Computed values

We ran DFT (PBEsol) on Ti₃Ta₃C₄Si₂ (P3m1, No. 156) (+3% biaxial strain in the (10-10) plane) and found that its lattice parameter c is 18.21 angstrom, its calculated density is 8.664 g/cc, its average distance from each atom to its closest neighbor is 2.230 angstrom, its shortest Ta nearest-neighbour distance is 2.146 angstrom, its maximum distance from Ta to its first-shell neighbors is 2.250 angstrom and its out-of-plane strain ε⊥ for the (101̄0) orientation is -2.519 %.

When Li₄PbSe₂I₂ (P4/mmm, No. 123) (+3.6% uniaxial strain along [100]) is calculated with DFT (PBE), the lattice parameter c is 11.37 angstrom, the calculated density is 4.159 g/cc, the average distance from each atom to its closest neighbor is 2.710 angstrom, the shortest I nearest-neighbour distance is 3.063 angstrom, the maximum distance from I to its first-shell neighbors is 3.372 angstrom and the mean lateral strain ε_lat is -1.095 %.

We ran rev-vdW-DF2 on Pb2Si6C7Ge (P3m1) (-2.4% biaxial strain in the (0001) plane) (remark: doubtful) and found that its lattice parameter c is 24.75 angstrom and its out-of-plane strain ε⊥ for the (0001) orientation is 0.134 %.

We ran PBE+D3(BJ) on AlBAs₂ (P3m1, No. 156) (remark: doubtful) and found that its lattice parameter c is 20.63 angstrom.

We ran r²SCAN+D3(BJ) on Pt5SSe6Te3 (P3m1) (-1% biaxial strain in the (0001) plane) (remark: doubtful) and found that its lattice parameter c is 26.91 angstrom and its out-of-plane strain ε⊥ for the (0001) orientation is 3.089 %.

When Ti₂CN (P4/mmm, No. 123) (+0.5% biaxial strain in the (100) plane) is calculated with DFT (PBE), the lattice parameter c is 4.310 angstrom, the calculated density is 5.088 g/cc, the average distance from each atom to its closest neighbor is 2.147 angstrom, the shortest Ti nearest-neighbour distance is 2.147 angstrom, the maximum distance from Ti to its first-shell neighbors is 2.155 angstrom and the out-of-plane strain ε⊥ for the (100) orientation is -0.269 %.

We ran DFT (PBE) on InGaO₃ (R3̄, No. 148) (-3% uniaxial strain along [11-20]) and found that its lattice parameter c is 14.42 angstrom, its calculated density is 6.702 g/cc, its average distance from each atom to its closest neighbor is 1.997 angstrom, its shortest In nearest-neighbour distance is 2.115 angstrom, its maximum distance from In to its first-shell neighbors is 2.342 angstrom and its mean lateral strain ε_lat is 1.081 %.

When Li₄VH₄ (I4/m, No. 87) is calculated with DFT (PBEsol) (remark: not the ground state; doubtful), the lattice parameter c is 3.993 angstrom.